With r2SCAN, we obtain for LaHfN2 in R-3m a formation energy of -1.78 eV per atom.

With HISS, we obtain for cubic Mo₃Rh in Fm3̄m (remark: without LO-TO splitting) a highest zone-center phonon of 202 cm⁻¹.

With G0W0+BSE, we obtain for cubic ordered Ga₀.₂₅Al₀.₇₅N in P4̄3m (+1.5% (001) biaxial strain, out-of-plane dimension fixed) a refractive index at 589 nm with excitons of 2.264.

With PBEsol, we obtain for cubic NiIr₇ in Fm3̄m an elastic constant C44 of 256.4 GPa, a largest spin moment on one atom of 0.888 μB, a Poisson's ratio (Hill average) of 0.255, a longitudinal speed of sound in a polycrystal of 5.512 km/s, a transverse speed of sound in a polycrystal of 3.162 km/s and an elastic Debye temperature of 436.7 K.

With DD-RSH-CAM, we obtain for rhombohedral MgCd₂WO₆ in R3 (P = 2.5 GPa) a computed band gap of 5.12 eV.

With PBEsol, we obtain for Cu4SiGeSe6 in Cm a shear modulus (Hill average) of 28.20 GPa, a Young's modulus (Hill average) of 74.88 GPa, a highest zone-centre vibration of the computed cell of 401.9 cm⁻¹, an energy of mixing from Cu2GeSe3 and Cu2SiSe3 in the Imm2 structure of -1.304 meV/atom, a Poisson's ratio (Hill average) of 0.328 and a longitudinal speed of sound in a polycrystal of 4.461 km/s.

Calculations on Al6P3As2Sb in P-4m2 with PBEsol yield a formation energy of -0.42 eV per atom.

Calculations on tetragonal GaAl₂As₃ in I4̄m2 with evGW0@r²SCAN yield a computed smallest direct gap of 2.131 eV.